Simulation summary

| formula | symmetry | method | states at the Fermi level [per eV per atom] |
|---|---|---|---|
| cubic LaMgZnAl | F-43m | DFT (r2SCAN) | 0.30 |